{"compound": "C₃HfNbTa", "space_group": "Imm2", "method": "r²SCAN+SOC", "remark": "doubtful: it includes the strain energy of another functional's geometry", "formation energy [eV/atom]": -0.88}
{"compound": "CdMnS₂", "space_group": "Pmn2₁", "method": "PBE", "lattice constant a [Å]": 4.099, "lattice constant b [Å]": 7.065, "lattice constant c [Å]": 6.641, "density [g/cm³]": 3.997, "mean distance to the nearest neighbour [Å]": 2.454, "shortest distance between two atoms [Å]": 2.403}